First-principles data

formula  space group  theory  result
cubic Ir6NiGe14  Im-3m, cubic  r²SCAN  density 11.06 g/cm³; energy above competing phases 99 meV/atom; cohesive energy 5.00 eV/atom; states at Fermi level 0.07 per eV per atom
triclinic W6Co7NiTl3Na9O32  P1, triclinic  r2SCAN+U  density 5.85 g/cm³; energy above competing phases 48 meV/atom